Simulation summary

pristine MgO (100) facet, surface Mg atom (bonded to 5 O, and to O of the adsorbate; level with the adsorbate-free surface's top heavy atom; one of 2 alike) beside intact adsorbed CoCp(CO)2, surface concentration Γ = 0.71 nm⁻² by HSE06 ΔSCF on r2SCAN+rVV10 geometries (remark: its lab check passed, but had no case like this) -> core-level Mg 2p3/2 binding-energy shift (relative to the substrate's own line) 0.69 eV
In2O3(111) (bixbyite, hydroxylated, bridging OH: 3.4 nm⁻²), Mg atom (in C5H5Mg; bonded to 5 C, and to 2 O of the surface) of the adsorbed product of the step O-H* + MgCp2 → O-Mg(C5H5)* + CpH, surface concentration Γ = 0.56 nm⁻² by PBEsol ΔSCF on r2SCAN+rVV10 geometries (remark: not checked against measurements; the product may have lower forms) -> core-level Mg 2p3/2 binding-energy shift (relative to Mg bonded to 10 C in gaseous MgCp2) -2.04 eV